First-principles data

crystal; symmetry; system; theory; remark; ΔEf [eV per atom]; measured
rhombohedral CsHgAs3O6; No. 146; -; LDA; doubtful: it includes the strain energy of another functional's geometry; -1.30; -
cubic SnGe7; No. 215; -; GGA-PBE; -; 0.03; -
orthorhombic HfZr2SiO8; No. 47; -; GGA-PBEsol; -; -3.18; -
trigonal Cu2CdSiO4; No. 164; -; GGA-PBEsol; doubtful: it includes the strain energy of another functional's geometry; -0.86; -
rhombohedral Pb3MgSe4; No. 166; -; LAK; doubtful: it includes the strain energy of another functional's geometry; -0.81; -
rhombohedral NaLiNb2O6; No. 146; -; GGA-PBEsol; -; -2.67; -
cubic AlBSF4; No. 216; -; GGA-PBEsol; -; -1.75; -
fluorite-type GeO2; -; -; WC; -; -1.16; GeO2 (hexagonal, P3121): formation enthalpy -551 kJ/mol (298 K)
monoclinic Sr2InTaO6; No. 12; -; LDA; doubtful: it includes the strain energy of another functional's geometry; -3.14; -
tetragonal Ba3ZrPb2O9; No. 123; -; GGA-PBEsol; -; -2.34; -
hexagonal NaSb; No. 194; hexagonal wurtzite as starting point; r²SCAN+D4; doubtful: it includes the strain energy of another functional's geometry; 0.30; NaSb (monoclinic, P21/c): formation enthalpy -15.8 kcal/mol, or -0.343 eV/atom (298 K)
orthorhombic MnWO4; No. 65; FM spin arrangement; GGA-PBEsol; -; -1.96; MnWO4 (monoclinic, P2/c): formation enthalpy -2.254 eV/atom (298 K)
rhombohedral Pb2SSe; No. 166; -; PET-MAD-S 1.6 (machine-learned potential); doubtful: it includes the strain energy of another functional's geometry; -0.69; -
hexagonal AgNiZn; No. 189; -; GGA-PBE; doubtful: it includes the strain energy of another functional's geometry; 0.11; -
monoclinic YIn2GaN4; No. 8; -; PET-MAD-S 1.6+D3(BJ) (machine-learned potential); -; -0.62; -
K2NiF4-type Ba2ZrS4; -; -; WC; -; -2.14; -